Simulation summary

formula; case; method; normal translational energy E_n of Br at time 18.39 fs [eV]; normal translational energy E_n of Br at time 38.19 fs [eV]; normal translational energy E_n of Br at time 62.39 fs [eV]; normal translational energy E_n of Br at time 90.99 fs [eV]; normal translational energy E_n of Br at time 128.39 fs [eV]
HBr-modified Ge(100) (1.6 HBr nm⁻² added to the bare p(2×2) buckled-dimer surface); recoil ejection of Br from the surface, kick along the outward normal to the Br atom, which has 1 Br-Ge bond to the surface and is outermost, 1.28 nm² cell at 0 K, one trajectory after a recoil of 3.871 eV; r2SCAN molecular dynamics; 3.13; 2.19; 1.42; 0.89; 0.59